Computed values

We ran PBEsol ΔSCF on r2SCAN+rVV10 geometries on a surface Ru atom (bonded to 9 Ru, and to 2 C and Ni of the adsorbate; 0.1 Å above the adsorbate-free surface's top heavy atom) beside intact adsorbed NiCp2 on clean Ru(0001) (θ = 0.99 nm⁻²) (remark: its lab check passed, but had no case like this; partly dissociated, with a bond stretched by over 18%) and found that its Ru 3d5/2 binding energy (referenced to the Fermi level, calibrated to one measured line) is 279.81 eV and its Ru 3d5/2 binding energy shift relative to the substrate peak is -0.18 eV.